{"compound": "gaseous RuCpH(CO)2", "method": "PBE0-D3(BJ)", "dipole moment [D]": 3.47, "orbital energy of the HOMO [eV]": -6.78, "calculated E_LUMO − E_HOMO [eV]": 6.06, "zero-point vibrational energy (ZPVE) [kJ/mol]": 289.3, "standard molar entropy at 298 K [J/(mol K)]": 401, "harmonic wavenumber of the most intense infrared absorption [cm^-1]": 2074}
{"compound": "gaseous Fe(CO)3(OH2)", "system": "name: aquatricarbonyliron", "method": "ωB97M-V without VV10//ωB97X-D3(BJ)", "μ [D]": 6.21}
{"compound": "an isolated pair of neutral Cl and Mn atoms", "system": "lowest electronic state found, positive if the Mn end is positive", "method": "scalar-relativistic r²SCAN", "μ(R = 1.8 Å) [D]": 0.00, "μ(R = 2 Å) [D]": 1.23}
{"compound": "gaseous Ir(NH3)", "system": "name: ammineiridium", "method": "ωB97M-V without VV10//ωB97X-D3(BJ)", "μ [D]": 3.87}
{"compound": "gaseous Mo(N(CH3)2)3(SiH3)", "method": "ωB97X-D3(BJ)", "remark": "a ground state's spin is unsure", "dipole moment μ [D]": 3.57}
{"compound": "gaseous La(NH2)", "system": "name: amidolanthanum", "method": "ωB97M-V without VV10//ωB97X-D3(BJ)", "μ [D]": 0.08}
{"compound": "gaseous MoCl2(PMe3)2", "system": "name: dichlorobis(trimethylphosphine)molybdenum", "method": "ωB97M-V without VV10//ωB97X-D3(BJ)", "remark": "a ground state's spin is unsure", "μ [D]": 0.01}
{"compound": "gaseous BH3(SMe2)", "method": "PBE0-D3(BJ)", "dipole moment [D]": 4.60, "orbital energy of the HOMO [eV]": -7.82, "calculated E_LUMO − E_HOMO [eV]": 7.46, "zero-point vibrational energy (ZPVE) [kJ/mol]": 281.6, "standard molar entropy at 298 K [J/(mol K)]": 328, "harmonic wavenumber of the most intense infrared absorption [cm^-1]": 2517}